NiTh2C2 (I4/mmm) | r²SCAN | intrinsic resistivity at 300 K 28.2 μΩ cm
HF(110) (Cmc21) | r2SCAN+rVV10 | VBM depth below vacuum 10.44 eV
RhZrSi (P-62m), spin-orbit: if heavy | linear response in r2SCAN | r2SCAN electron-phonon coupling constant λ including any spin-orbit correction 0.62
AuPd5Ge (P4/mmm) | r²SCAN | ΔEf -0.28 eV atom⁻¹